First-principles data

Formula; Functional; Result
a Σ13(134) grain boundary in Mo with its roomy atom taken out, in a 2-fold cell; r²SCAN; "excess volume Vex 0.297 Å; specific grain boundary resistance 0.874 fΩ m²"
substitutional P dopant on the Si site with 3 Ti and 3 Si neighbours (site 1) in an amorphous Ti0.50(Si,Ge)0.50 contact layer on Si0.5Ge0.5 (sample 14); a tunnelling model on HSE06 + SOC; log10(contact resistivity in ohm-cm²) -8.91